Simulation summary

According to r2SCAN, UIr2Si2 (P4/nmm) has a plasma frequency of 2.59 eV, a r.m.s. Fermi speed of 2.69 ×10⁵ m/s, a resistivity–mean free path product (ρλ) of 21.6 ×10⁻¹⁶ Ω m², a smallest intraband plasma frequency of 1.67 eV, a highest plasma frequency ωp in any direction of 2.94 eV and a resistivity scaling figure of merit ρλ for the best axis of 17.7 ×10⁻¹⁶ Ω m².
According to r2SCAN+rVV10, TlBiMgBr6 (P-31c) has a Mg–Br nearest-neighbor distance of 2.68 Å, a Bi–Br nearest-neighbor distance of 2.87 Å and a Tl–Br nearest-neighbor distance of 3.26 Å.
According to r2SCAN shifted to the HSE06 gap, LiY3Si2O8F2 (C2/c) has a photon energy hν at the 1 per micron onset of direct absorption of 7.47 eV, a calculated energy difference ΔE (absorption onset minus band gap) of 0.31 eV, a photon energy hν at the 10 per micron onset of direct absorption of 7.99 eV, an α at 589 nm (direct transitions only) of 0.00 per μm and a theoretical maximum power conversion efficiency of a 0.5 μm thick solar cell from direct absorption of 0.0 %.
At the r2SCAN level, Rb3(O2)F2 (Immm) shows a convex hull distance ΔE_hull of 23 meV atom⁻¹, an atomisation energy per atom of 3.40 eV/atom and a density ρ of 3.56 g/cm^3.
According to r2SCAN+rVV10, C16H14N4O5 (P-1) has a C 2p PDOS per atom integrated over occupied states of 2.7, a centre of gravity of the occupied C 2p states with respect to the top of the valence band of -5.16 eV, a H 1s PDOS per atom integrated over occupied states of 0.6, a centre of gravity of the occupied H 1s states with respect to the top of the valence band of -6.81 eV, an O 2p PDOS per atom integrated over occupied states of 4.8 and a centre of gravity of the occupied O 2p states with respect to the top of the valence band of -4.34 eV.
At the r2SCAN+rVV10 level, Sr2Si2Se5 (P2_1/c) shows a mean atomic volume of 25.7 Å3/atom.
According to HSE06, C7H8BrNO2 (P2_1/c) has a calculated minimum direct energy gap of 3.89 eV and a calculated band gap including spin-orbit coupling of 3.83 eV.
At the r2SCAN level, the 119Sn nuclear gamma resonance (NGR) spectrum of La3Pt8Sn (R3m) shows an isomer shift (IS) at the Sn site relative to CaSnO3 or SnO2 of 2.39 mm/s, a quadrupole splitting ΔEQ of Sn of 0.17 mm/s, an electric field gradient Vzz at Sn of -2.02 ×10²¹ V/m² and an electric field gradient asymmetry η at the tin nucleus of 0.00.
According to r2SCAN, ordered SrZnGe0.5Si0.5 (P-6m2) has a plasma frequency of 1.58 eV, a r.m.s. Fermi speed of 3.67 ×10⁵ m/s, a resistivity–mean free path product (ρλ) of 87.8 ×10⁻¹⁶ Ω m², a smallest intraband plasma frequency of 0.79 eV, a highest plasma frequency ωp in any direction of 1.85 eV and a resistivity scaling figure of merit ρλ for the best axis of 66.8 ×10⁻¹⁶ Ω m².
According to r2SCAN+rVV10, Sn3TeS2 (Immm) has a solar absorptivity of the opaque material of 41 %, a light transmittance τv of a 10 nm layer of 12 %, a width of the hyperbolic frequency range of 0.00 eV and a mean imaginary part of the interband dielectric function from 800 to 2500 nm of 25.
At the r2SCAN level, Sc8PSe3S3 (R-3m) shows an imaginary part of the interband dielectric function at 0.5 eV of 68, an imaginary part of the interband dielectric function at 0.75 eV of 30, an imaginary part of the interband dielectric function at 1 eV of 22, an imaginary part of the interband dielectric function at 1.25 eV of 16, an imaginary part of the interband dielectric function at 1.5 eV of 15 and an imaginary part of the interband dielectric function at 2 eV of 8.0.
According to r2SCAN, zinc phosphide (Ia-3) has a convex hull distance ΔE_hull of 26 meV atom⁻¹, an atomisation energy per atom of 2.49 eV/atom and a density ρ of 4.70 g/cm^3. In the lab, Zn3P2 (tetragonal, P42/nmc) shows a density of 4.55 g/cm³ (286 K).
At the r2SCAN level, HfCrAl (Amm2) shows a magnitude of the Hf spin magnetic moment with spin-orbit coupling of 0.24 Bohr magnetons and a total spin magnetic moment with spin-orbit coupling of 1.16 μB per formula unit.
At the r2SCAN level, ordered NbW0.75Mo0.25 (Pmmm) shows a density of states at the Fermi energy of 0.58 per eV per atom.
At the r2SCAN level, Cr5Mn4 (I4/mmm) shows a ΔHf of 0.04 eV/atom.
At the r2SCAN level, La2Ga2Si (C2/m) shows an electric field gradient Vzz at Si of -2.49 ×10²¹ V/m² and an electric field gradient asymmetry η at the silicon nucleus of 0.19.